First-principles data

Calculations on MgZnO2 in P3m1 with r²SCAN yield a volume per atom of 11.8 Å³ per atom.
With DD-RSH-CAM, we obtain for C12H10I2ZnN2O4 in P-1 a theoretical smallest direct gap of 4.136 eV.